DFT (r2SCAN) gives Y₆GeAs₅ (space group C2/m, #12) a band center ε_4s − E_F of occupied As states of -10.04 eV, an As 4p orbital occupancy per atom of 3.9 and a band center ε_4p − E_F of occupied As states of -1.95 eV.
r2SCAN+rVV10 gives Na₂UTe₃ (space group C2/m, #12) a band center ε_5p − E_F of occupied Te states of -2.14 eV.
r2SCAN+rVV10 gives SrCa₂PuTe₄ (space group P2/m, #10) a band center ε_5p − E_F of occupied Te states of -3.60 eV.
r2SCAN+rVV10 predicts that Y₂BiSb (space group R3̄m, #166) has a band center ε_5s − E_F of occupied Sb states of -9.26 eV, a Sb 5p orbital occupancy per atom of 3.9 and a band center ε_5p − E_F of occupied Sb states of -2.41 eV.
DFT (r2SCAN) predicts that La₂Mo₂Si₂C (space group C2/m, #12) has a band center ε_3p − E_F of occupied Si states of -2.67 eV, a C 2p orbital occupancy per atom of 3.1 and a band center ε_2p − E_F of occupied C states of -3.04 eV.
r2SCAN+rVV10 gives La4SiAsTe2 (space group P2/m) a band center ε_4s − E_F of occupied As states of -10.43 eV, an As 4p orbital occupancy per atom of 3.8, a band center ε_4p − E_F of occupied As states of -2.43 eV, a Te 5s orbital occupancy per atom of 1.6, a band center ε_5s − E_F of occupied Te states of -11.75 eV and a Te 5p orbital occupancy per atom of 4.4.
DFT (r2SCAN) gives Hf₆C₄As (space group Cmcm, #63) a band center ε_4p − E_F of occupied As states of -4.32 eV.
DFT (r2SCAN) predicts that PuRhAsH (space group P4/nmm, #129) has a band center ε_4s − E_F of occupied As states of -12.06 eV, an As 4p orbital occupancy per atom of 3.3, a band center ε_4p − E_F of occupied As states of -4.27 eV, a H 1s orbital occupancy per atom of 1.0 and a band center ε_1s − E_F of occupied H states of -4.73 eV.
r2SCAN+rVV10 predicts that LaBiSb (space group Cmce) has a band center ε_6p − E_F of occupied Bi states of -2.34 eV, a Sb 5s orbital occupancy per atom of 1.6, a band center ε_5s − E_F of occupied Sb states of -8.67 eV, a Sb 5p orbital occupancy per atom of 3.5 and a band center ε_5p − E_F of occupied Sb states of -1.89 eV.
DFT (r2SCAN) predicts that LiCe₂NiS₅ (space group Cmc2₁, #36) has a band center ε_3p − E_F of occupied S states of -2.82 eV.
r2SCAN+rVV10 gives Ag₂BiGeTe₄ (space group I4̄2m, #121) a band center ε_5p − E_F of occupied Te states of -3.10 eV.
r2SCAN+rVV10 gives Zn2AlTe4 (space group P-42m) a band center ε_5p − E_F of occupied Te states of -2.13 eV.